Computed values

According to PBEsol, Si₈P₇N (#8) has a formation energy per atom of -0.09 eV per atom.
According to HSE06, Sr₂V₂O₇ (#12) has a formation energy per atom of -2.88 eV per atom.
At the PBEsol level, ZrNbNO₃ (#4) shows a formation energy per atom of -2.64 eV per atom.
According to SevenNet-0 (machine-learned potential), Ba₂Cu₃AgO₄ (#12) has a formation energy per atom of -1.33 eV per atom.
According to PET-OMAD-S (machine-learned potential), ordered Hf₀.₅Zr₂.₅CP (#38) has a formation energy per atom of -1.16 eV per atom.
According to PET-OMat-S (machine-learned potential), ordered SrPb₂Te₁.₅Se₁.₅ (#12) has a formation energy per atom of -0.94 eV per atom.
At the HSE06 level, Cd2SeTe (P4/nmm) (remark: doubtful: it includes the strain energy of another functional's geometry) shows a formation energy per atom of -0.46 eV per atom.
According to SOGGA, Ru₂CuAl₃ (#123) (remark: doubtful: it includes the strain energy of another functional's geometry) has a formation energy per atom of -0.55 eV per atom.
According to r2SCAN, CrMoRu₆Al₄ (#38) has a formation energy per atom of -0.56 eV per atom.
At the r2SCAN level, Pt₄Cu₅Ge (#2) shows a formation energy per atom of -0.24 eV per atom.
At the PET-OMAD-S (machine-learned potential) level, In₆Ga₂Bi (#12) shows a formation energy per atom of 0.03 eV per atom.
According to PET-OMat-S (machine-learned potential), Cr8Rh (I4/mmm) has a formation energy per atom of 0.06 eV per atom.
According to PET-OMAD-S (machine-learned potential), Ta₄Pt (#87) has a formation energy per atom of -0.26 eV per atom.
At the BEEF-vdW level, MoFePtNi (#119) (remark: doubtful: it includes the strain energy of another functional's geometry) shows a formation energy per atom of -0.11 eV per atom.
At the optB88-vdW level, Ti₈AgAuGa₆ (#139) (remark: doubtful: it includes the strain energy of another functional's geometry) shows a formation energy per atom of -0.39 eV per atom.
According to r2SCAN, AcLaTl₂Te₂Se₂ (#10) has a formation energy per atom of -1.48 eV per atom.
At the PBEsol level, Mg₃Gd₂Ni₂ (#65) shows a formation energy per atom of -0.26 eV per atom.
At the MACE-MPA-0 (machine-learned potential) level, ZrCoNiZn (#216) shows a formation energy per atom of -0.31 eV per atom.
At the PET-OMat-S (machine-learned potential) level, Ba₃SrRhAu (#25) shows a formation energy per atom of -0.32 eV per atom.
According to PET-OMAD-S (machine-learned potential), Pt4Ag (I4/m) has a formation energy per atom of 0.04 eV per atom.
According to r2SCAN, YMoN₃ (#40) has a formation energy per atom of -1.09 eV per atom.
According to PBEsol, Zr₅TiN₆ (#174) has a formation energy per atom of -1.58 eV per atom.
At the MS-PBEl level, PbCdSn₂Se₄ (#12) shows a formation energy per atom of -0.39 eV per atom.
At the HSE06 level, Li2CaBr4 (C2/m) shows a formation energy per atom of -1.96 eV per atom.
At the PBEsol level, ScHfRhZn (#99) shows a formation energy per atom of -0.60 eV per atom.
According to HSE06, Sn5Te6 (C2/m) (remark: doubtful: it includes the strain energy of another functional's geometry) has a formation energy per atom of -0.22 eV per atom.
According to AM05, CaLaRh₂Sn₄ (#2) (remark: doubtful: it includes the strain energy of another functional's geometry) has a formation energy per atom of -0.71 eV per atom.
At the HSE06+D3(BJ) level, a 2D sheet of Zr₂TaSe₅Te (#8) (1L) (remark: doubtful: it includes the strain energy of another functional's geometry) shows a formation energy per atom of -1.02 eV per atom.
According to BLYP, ordered Ti₂Pt₂Al₀.₅In₀.₅Sb (#82) (remark: doubtful: it includes the strain energy of another functional's geometry) has a formation energy per atom of -0.83 eV per atom.
According to PET-OMAD-S (machine-learned potential), Lu6AsS4 (Cmcm) has a formation energy per atom of -1.62 eV per atom.
According to r2SCAN+D3(BJ), ScBiSb₂Se₆ (#8) has a formation energy per atom of -0.73 eV per atom.
At the LDA level, Pu₂Pt (#62) shows a formation energy per atom of -0.52 eV per atom.